DFT results

Task: estimate the ωB97M-V//ωB97X-D3(BJ) result for the gas-phase reaction Ru(C2H5)Cp(CO)2 + HOSiH2OSiH2OH → Ru(OSiH2OSiH2OH)Cp(CO)2 + C2H6 (second reactant: a molecular model of a pair of neighbouring silanols; surface modeled: silica) (remark: not checked against measurements; a proton relay through the neighboring OH wasn't searched, and can be far lower; a lower saddle may exist).
Answer: enthalpy of the singlet transition state for step 1 of 2 relative to the separated reactants at 298 K 110.1 kJ mol⁻¹

Task: estimate the ωB97M-V//ωB97X-D3(BJ) result for the bimolecular gas-phase exchange RhCl(PF₃)₂ + SiH₂Cl₂ → RhH(PF₃)₂ + SiHCl₃ (remark: not checked against measurements).
Answer: enthalpy of the singlet transition state for step 2 of 2 relative to the separated reactants at 298 K -54.3 kJ mol⁻¹

Q: What does PBE0-D3(BJ)//ωB97X-D3(BJ) give for the bimolecular gas-phase exchange MoO₂F₂ + AlH₃ → MoH(O)₂F + AlH₂F (remark: not checked against measurements)?
A: The enthalpy of the singlet transition state for step 2 of 2 relative to the separated reactants at 298 K is -94.2 kJ mol⁻¹.

Task: estimate the CCSD(T)//ωB97X-D3(BJ) result for the gas-phase oxidative addition Co(CO)3 + H2 → CoH2(CO)3 (remark: the same calculation in ωB97M-V missed its lab check on activation energies; a large T1 diagnostic; a lower saddle may exist; its basis overbinds saddles with such heavy atoms, so the barrier is probably too low).
Answer: transition-state enthalpy at 298 K (relative to the separated reactants, doublet path, step 2 of 2) 8.6 kJ/mol